Computed values

BiIn$_{4}$Te$_{3}$ (No. 221), spin-orbit: if heavy | the bands' velocities (r²SCAN, with PBEsol's spin-orbit correction) | Drude plasma frequency from r2SCAN, SOC-corrected where applicable: 5.71 eV
K2NaMoO3F3 (R3) | r²SCAN+rVV10 | formation energy per atom: -2.73 eV per atom
BiGe$_{2}$O$_{6}$ (No. 162) | r²SCAN+rVV10 | D$_{calc}$: 7.37 g/cc | formation energy with respect to competing phases: 31 meV atom⁻¹ | energy of cohesion: 4.68 eV per atom | DOS at E$_{F}$: 0.22 per eV per atom
TiRuTe (No. 216), temperature: 300, bands: hse06, carriers: holes, doping: 19 | AMSET without the carriers' screening of phonons (r²SCAN's bands fitted to HSE06's, with spin-orbit coupling) | AMSET-predicted Seebeck coefficient α at n$_{h}$ = 10¹⁹ cm⁻³ and T = 300 K: 345 μV/K | peak thermoelectric power factor (PF) for holes calculated with AMSET at 300 K: 22.0 μW/(cm K²) | AMSET best-axis power factor S²σ at optimal hole doping at 300 K: 22.0 μW/(cm K²) | p-type power factor anisotropy at 300 K (AMSET, best-axis peak over worst-axis value at the same doping): 1.0 | p-type zT_max at 300 K for an assumed κ$_{lat}$: 0.40
Th2S3-type Ti$_{2}$O$_{3}$ (No. 62) | a learned potential, quasi-harmonic to first order, on a structure that the potential relaxed and DFT didn't | direction-averaged linear CTE at 300 K (MLIP): 6.7 ppm/K | average linear CTE (300–1000 K, MLIP): 8.4 ppm/K | average Grüneisen parameter at 300 K from a machine-learning potential: 1.55 | thermal pressure coefficient at 300 K from a machine-learning potential: 5.05 MPa/K | linear thermal expansion coefficient along the a axis at 300 K from a machine-learning potential: 7.7 ppm/K | linear thermal expansivity parallel to b at T = 300 K (machine-learned force field): 7.1 ppm/K [observed: Ti2O3 (R-3c): linear thermal expansion coefficient = -5.8 10⁻⁶/K (along a, 283 to 333 K), Grüneisen parameter = 1.13]
Na$_{3}$Co$_{3}$Ge$_{4}$O$_{14}$ (No. 8) | DFT (r2SCAN) | formation energy per atom: -1.75 eV per atom
BaSr$_{3}$Zn$_{4}$Sn$_{19}$ (No. 160), temperature: 300 | r²SCAN+rVV10 | κ$_{L}$ along c at 300 K (r2SCAN-BTE): 0.35 W/m·K
Sn$_{18}$Ge$_{5}$ (No. 217) | DFT (r2SCAN) | D$_{calc}$: 5.11 g/cc | formation energy with respect to competing phases: 112 meV atom⁻¹ | energy of cohesion: 3.25 eV per atom
AlV2N3 (P63/mmc) | a learned potential, on a structure that the potential relaxed and DFT didn't | volume of the MLFF-optimized structure without DFT optimization: 8.35 Å³/atom | E$_{f}$ (MLIP energy and geometry, not DFT-relaxed): -1.248 eV per atom | energy relative to competing phases from a machine-learning potential, on a geometry optimized with the potential but not with DFT: 93 meV atom⁻¹
Ti$_{3}$Nb$_{4}$WC$_{8}$ (No. 166) | DFT (r2SCAN) | formation energy with respect to competing phases: 32 meV atom⁻¹ | DOS at E$_{F}$: 0.31 per eV per atom
YHfZrPt$_{2}$AuSb$_{4}$ (No. 24) | DFT (r2SCAN) | bulk modulus B: 116 GPa
TlAlO$_{2}$ (No. 155) | hybrid DFT (HSE06) | computed band gap: 3.31 eV